Simulation summary

Compound; Space group; Theory; Remark; Calculated conduction band minimum relative to the small hole polaron level, with any spin-orbit correction to Eg [eV]
CuCdAsO4; Cmcm; derived from HSE06, and from the study of self-trapping (r2SCAN, with the carrier's self-interaction removed), with any spin-orbit correction; -; 0.64
KGaSi2S6; P1; derived from HSE06, and from the study of self-trapping (r2SCAN, with the carrier's self-interaction removed), with any spin-orbit correction; -; 3.20
LaIn3S6; P21/m; derived from HSE06, and from the study of self-trapping (r2SCAN+rVV10, with the carrier's self-interaction removed), with any spin-orbit correction; -; 1.30
BaSr7Ti8O24; Pm-3m; derived from HSE06, and from the study of self-trapping (r2SCAN, with the carrier's self-interaction removed), with any spin-orbit correction; -; 2.37
Ba2PBr; R-3m; derived from HSE06, and from the study of self-trapping (r2SCAN, with the carrier's self-interaction removed), with any spin-orbit correction; -; 1.32
BaGe2O5; Cmce; derived from HSE06, and from the study of self-trapping (r2SCAN, with the carrier's self-interaction removed), with any spin-orbit correction; -; 1.88
Ruddlesden-Popper Ba2PbO4; -; derived from HSE06, and from the study of self-trapping (r2SCAN, with the carrier's self-interaction removed), with any spin-orbit correction; -; 1.05
K2CuCl3; Pnma; derived from HSE06, and from the study of self-trapping (r2SCAN, with the carrier's self-interaction removed), with any spin-orbit correction; -; 2.66
InTaO4; C2/m; derived from HSE06, and from the study of self-trapping (r2SCAN, with the carrier's self-interaction removed), with any spin-orbit correction; -; 3.33
Ho3ScO6; R-3; derived from HSE06, and from the study of self-trapping (r2SCAN, with the carrier's self-interaction removed), with any spin-orbit correction; 4f levels left out; 4.66
Ba3Mo2O9; R-3c; derived from HSE06, and from the study of self-trapping (r2SCAN, with the carrier's self-interaction removed), with any spin-orbit correction; -; 2.23
Sr3(BO3)2; R-3c; derived from HSE06, and from the study of self-trapping (r2SCAN, with the carrier's self-interaction removed), with any spin-orbit correction; -; 4.16
K2SeO3; P-3; derived from HSE06, and from the study of self-trapping (r2SCAN+rVV10, with the carrier's self-interaction removed), with any spin-orbit correction; -; 3.78
HoAlO3; Pnma; derived from HSE06, and from the study of self-trapping (r2SCAN, with the carrier's self-interaction removed), with any spin-orbit correction; 4f levels left out; 6.12
AgMg2GaS4; Pmn21; derived from HSE06, and from the study of self-trapping (r2SCAN, with the carrier's self-interaction removed), with any spin-orbit correction; -; 2.94
Cs3HTe2; P21/c; derived from HSE06, and from the study of self-trapping (r2SCAN+rVV10, with the carrier's self-interaction removed), with any spin-orbit correction; -; 1.88
Na3POS3; Cmc2_1; derived from HSE06, and from the study of self-trapping (r2SCAN, with the carrier's self-interaction removed), with any spin-orbit correction; -; 2.39
ferroelectric LiTaO3; R3c; derived from HSE06, and from the study of self-trapping (r2SCAN, with the carrier's self-interaction removed), with any spin-orbit correction; -; 3.09
hexagonal YInO3; P6_3cm; derived from HSE06, and from the study of self-trapping (r2SCAN+rVV10, with the carrier's self-interaction removed), with any spin-orbit correction; -; 2.36
ZnCN2; I-42d; derived from HSE06, and from the study of self-trapping (r2SCAN, with the carrier's self-interaction removed), with any spin-orbit correction; -; 4.08
Ca2Sn3O8; C2/m; derived from HSE06, and from the study of self-trapping (r2SCAN, with the carrier's self-interaction removed), with any spin-orbit correction; -; 2.35
Mg2BN2Br; C2/c; derived from HSE06, and from the study of self-trapping (r2SCAN+rVV10, with the carrier's self-interaction removed), with any spin-orbit correction; -; 3.73
GeF2; P2_12_12_1; derived from HSE06, and from the study of self-trapping (r2SCAN+rVV10, with the carrier's self-interaction removed), with any spin-orbit correction; -; 2.18
Al2SnO5; C2/c; derived from HSE06, and from the study of self-trapping (r2SCAN+rVV10, with the carrier's self-interaction removed), with any spin-orbit correction; -; 2.98
orthorhombic CaHfO3; Pnma; derived from HSE06, and from the study of self-trapping (r2SCAN, with the carrier's self-interaction removed), with any spin-orbit correction; -; 4.20
Li2MgZrO4; Imm2; derived from HSE06, and from the study of self-trapping (r2SCAN+rVV10, with the carrier's self-interaction removed), with any spin-orbit correction; -; 2.52
chalcopyrite MgSiN2; I-42d; derived from HSE06, and from the study of self-trapping (r2SCAN, with the carrier's self-interaction removed), with any spin-orbit correction; -; 3.77
Sm2O2Te; I4/mmm; derived from HSE06, and from the study of self-trapping (r2SCAN, with the carrier's self-interaction removed), with any spin-orbit correction; 4f levels left out; 1.38
Ga2GeO5; Pnnm; derived from HSE06, and from the study of self-trapping (r2SCAN, with the carrier's self-interaction removed), with any spin-orbit correction; -; 2.34
Y2Ti2O5S2; I4/mmm; derived from HSE06, and from the study of self-trapping (r2SCAN, with the carrier's self-interaction removed), with any spin-orbit correction; -; 1.35
BaTi(AsO4)2; C2/m; derived from HSE06, and from the study of self-trapping (r2SCAN, with the carrier's self-interaction removed), with any spin-orbit correction; -; 2.14
Al17O21N3; P1; derived from HSE06, and from the study of self-trapping (r2SCAN, with the carrier's self-interaction removed), with any spin-orbit correction; -; 3.28